DFT results

Formula; Space group; Case; Method; Remark; Result
trigonal TaMo3CN3; P3m1, #156; -; HSE06; -; density of states within about 0.2 eV of the Fermi level 0.384 states/eV per atom
orthorhombic La3As2Se; Immm, #71; constrained to the La3As2S lattice; PBEsol; -; lowest optical phonon at the zone centre (negative if imaginary) 85.01 cm⁻¹
tetragonal SnSi5; I-4m2, #119; under uniaxial strain of -1.5% in the [001] direction; evGW@r2SCAN; -; calculated band gap 0.84 eV
trigonal HfSeTe; P3m1, #156; under biaxial strain of +1% in the (0001) plane; HSE06+D3(BJ); -; calculated band gap 0.19 eV
tetragonal BaCaZnAu2; I-4m2, #119; -; PBEsol; -; energy of formation -0.55 eV per atom
B2 KH; -; under biaxial strain of +1.2% in the (001) plane; PBE0; -; lowest optical phonon at the zone centre (negative if imaginary) 367.9 cm⁻¹
tetragonal TiPt5P; P4/mmm, #123; -; PBEsol; -; energy of formation -0.71 eV per atom
trigonal Ca2Ag3; P-3m1, #164; -; HSE06; -; calculated band gap 0.00 eV
C54 RuAl2; -; at 3 gigapascals; PBEsol; -; volume 13.5 Å³ per atom
orthorhombic Sr2CaMgZn2N4; Amm2, #38; -; rev-vdW-DF2; -; volume 17.2 Å³ per atom
cubic ordered ZnTe0.25Se0.75; Pm-3m, #221; -; PBEsol; -; "density of states within about 0.2 eV of the Fermi level 0.379 states/eV per atom; shear modulus (Hill average) 34.93 GPa; Young's modulus (Hill average) 91.10 GPa; elastic constant C11 133.7 GPa; elastic constant C12 49.37 GPa; elastic constant C44 30.79 GPa"
monoclinic KTl2InBr4; P2/m, #10; -; TASK; -; calculated band gap 3.55 eV
monoclinic Li2Ba2ZrSe5; C2/m, #12; -; r2SCAN; -; volume 26.6 Å³ per atom
monoclinic ordered Zr0.5Ti1.5N2O; Cm, #8; -; r2SCAN+rVV10; doubtful: the cell and its end members may not have kept one structure; energy of mixing from Ti2N2O and Zr2N2O in the C2/m structure -6.381 meV/atom
rhombohedral FeAuF6; R-3, #148; -; r2SCAN+rVV10; -; energy of formation -1.83 eV per atom
monoclinic ordered Rb0.5Cs0.5TlBr0.5Cl1.5; Pm, #6; -; PBEsol; -; mean electron mass 0.46 electron masses
tetragonal NbRh2Zn; I4/mmm, #139; -; PBEsol; -; elastic Debye temperature 384.9 K
wurtzite MgSe; P6_3mc, #186; under biaxial strain of +2.4% in the (11-20) plane; PBEsol; -; "lowest optical phonon at the zone centre (negative if imaginary) 53.53 cm⁻¹; mean lattice thermal conductivity at 300 K 17.85 W/(m K); lattice thermal conductivity across the c axis at 300 K 17.14 W/(m K); lattice thermal conductivity along the c axis at 300 K 19.27 W/(m K); mean lattice thermal conductivity at 300 K with a single isotope of each element 19.23 W/(m K)"
RbSrTlCl6; P312; on the lattice of CsSrTlCl6; HSE06+BSE; -; "binding energy of the lowest direct exciton 2.148 eV; energy of the lowest bright exciton 2.234 eV"
triclinic Mg2Zn3CdS2Se4; P1, #1; under biaxial strain of -4.5% in the (100) plane, other dimensions fixed; PBEsol; -; calculated smallest direct gap 1.904 eV
alpha-Ti; -; under biaxial strain of +1.2% in the (10-10) plane; PET-MAD-S 1.6 (machine-learned potential); -; lowest optical phonon at the zone centre (negative if imaginary) 114.0 cm⁻¹
tetragonal Ba2ScAgO4; P4/mmm, #123; -; PBEsol; -; mean electron mass 1.63 electron masses
monoclinic In2ZrF6; C2/m, #12; under uniaxial strain of +2% in the [100] direction; PBEsol; -; calculated smallest direct gap 3.130 eV
orthorhombic YMoO3; Pnma, #62; -; HSE06; not the ground state; "lattice constant a 5.770 Å; lattice constant b 7.838 Å; lattice constant c 5.394 Å; density 6.340 g/cm³; mean distance to the nearest neighbour 2.128 Å; shortest distance from Y to its first shell of neighbours 2.226 Å"